{"formula": "EuNi2Sb2", "sg": "I4/mmm", "case": "(001) surface", "xc": "r2SCAN", "activation barrier E_a for H2(ads) dissociation calculated with the r2SCAN functional [eV]": 0.78, "r2SCAN activation energy for H2 dissociation from the gas phase [eV]": 0.67, "H2 dissociated-state energy with the fragments next to each other (r2SCAN meta-GGA) [eV]": 0.17, "r2SCAN transition-state energy for H2 dissociation [eV]": 0.67, "r2SCAN energy change on adsorption of H2 without dissociation [eV]": -0.11}